1. Ba5Ga2Al3Sn (space group P-6m2): HSE12 bulk modulus 34 GPa